Computed values

Q: What does r²SCAN give for O interstitial in an amorphous In-Zn mixed oxide (In:Zn = 5:1 by moles of metal) (at a site where it rests at charge 0 as a peroxide ion, with O bonded to In at 2.26 Å, In at 2.33 Å, and O bonded to Zn at 2.06 Å, In at 2.29 Å, In at 2.36 Å) (remark: a learned potential made the glass; not checked against measurements, and a related check on crystals missed; a single hole may be bound too weakly; one site in one model; includes a lasting rearrangement of the glass; a lower form of another sort isn't counted)?
A: The E_CBM - E(−1/−2) is 0.61 eV and the E(−1/−2) - E_VBM is 0.08 eV.

Task: estimate the PBEsol on HSE06 geometries result for Tc on Zr's site in monoclinic ZrO2 (P21/c) (charge 0, spin 3/2, about C1 symmetry, nucleus: Zr with 7 O at 2.06 to 2.29 Å, 3.36 Å from the atom with the most spin).
Answer: net spin within the atom's Voronoi cell 0.013 electrons